Simulation summary

With r2SCAN+rVV10, we obtain for an isolated slab with 5 metal-atom layers built from bulk non-polar Pbcn Hf0.5Zr0.5O2 in the (111) orientation (planes indexed in a 4.9 × 5.7 × 5.2 Å lattice, alternating hafnium and zirconium planes, NH replacing oxygen at 2 site(s) per 48 Å² on each face) (remark: not checked against measurements; it may have no barrier to the lower form; only metastable) a surface stress σs parallel to the 7.18 Å side of the cell (+ tensile, − compressive) of 1.40 N/m, a τ⊥ (surface stress normal to the 7.18 Å cell edge, tension positive) of 1.57 N/m and an abs. shear surface stress (along the 7.18 Å cell axis) of 0.21 N/m.